First-principles data

| Compound | Space group | Case | Method | Volume [Å³/atom] |
|---|---|---|---|---|
| Co₂AlSi | Fm3̄m | +0.8% equibiaxial strain in (110) | DFT (PBEsol) | 11 |